Simulation summary

[PBE+D3(BJ)] GaBNAs in P-6m2, at 1 GPa (remark: doubtful): lattice constant c = 6.868 Å